6R-lead diiodide
functional: PBE+D3(BJ)
direction-averaged hole mass m$_{h}$ (harmonic mean): 0.780 m0

orthorhombic magnesium silicon nitride, O$_{N}$ defect (site 1 of 2), 12.5% O
functional: DFT (PBE)
total magnetization of the cell: 1 μB
maximum local spin moment: 0.219 μB

TlInSe2 (I4/mcm), (101) surface, 7.6 Å film
functional: r2SCAN+rVV10
electron affinity (EA): 3.55 eV

Cd5SeTe4 (R3m), As substituting for Te (site 1 of 4), 1 in 16
functional: r2SCAN+rVV10
remark: doubtful: it includes the strain energy of another functional's geometry
ΔE$_{sub}$: 1.59 eV

MgCa$_{3}$Te$_{8}$ (R$\bar{3}$, No. 148)
functional: DFT (PBE)
remark: doubtful: it includes the strain energy of another functional's geometry
E$_{form}$: -0.90 eV/atom

SnGeTe$_{2}$ (Pm, No. 6), Te$_{i}$ (q = 0) defect, 24-atom cell, from the pure elements
functional: SCAN
remark: doubtful: it includes the strain energy of another functional's geometry
defect formation enthalpy ΔH$_{f}$: 2.79 eV

beta1-divanadium hydride, Bi$_{V}$ defect, 1 in 24
functional: DFT (PBE)
D(E) averaged from about 0.4 eV below to about 0.4 eV above E$_{F}$: 0.641 states/eV per atom

Zn$_{4}$CdTe$_{5}$ (R3m, No. 160)
functional: DFT (PBEsol)
direction-averaged hole mass m$_{h}$ (harmonic mean): 0.219 m0

rock-salt zinc(II) oxide (Fm$\bar{3}$m, No. 225), (001) face, 8.5 Å film
functional: DFT (PBEsol)
γ$_{surf}$: 0.76 J/m2

AlGa$_{2}$PSb$_{2}$ (P3m1, No. 156), Ge$_{Sb}$ defect (next to 1 Al and 3 Ga), 1 in 8
functional: DFT-LDA
D(E) averaged from about 0.4 eV below to about 0.4 eV above E$_{F}$: 0.157 states/eV per atom

LaKC$_{4}$ (C2, No. 5), V$_{La}$ (q = 0) defect, 24-atom cell
functional: DFT-LDA
total magnetization of the cell: 0.973 μB
maximum local spin moment: 0.065 μB

Zn$_{2}$Cd$_{2}$SeTe$_{3}$ (R3m, No. 160), As$_{Se}$ defect, 1 in 4
functional: DFT (PBE)
ΔE$_{sub}$: 1.73 eV

GeHf$_{2}$O$_{6}$ (C222, No. 21)
functional: DFT (PBE)
calculated VBM–CBM gap: 4.36 eV

aluminum diboride (AlB$_{2}$) (P6/mmm, No. 191)
functional: DFT (PBEsol)
cell volume per atom: 8.5 Å³ per atom

GaInP$_{2}$ (P3m1, No. 156), Pb$_{In}$ defect (site 3 of 3), 1 in 9
functional: DFT (PBE)
unit-cell parameter a: 4.081 Å
cell parameter along the c axis: 20.00 Å
average distance from the dopant site to its 4 nearest neighbors: 2.668 Å
volume change per atom: 1.554 %

SnCa$_{2}$Sr$_{2}$Ge (Pmn2$_{1}$, No. 31)
functional: DFT (PBEsol)
effective mass of electrons: 0.21 m0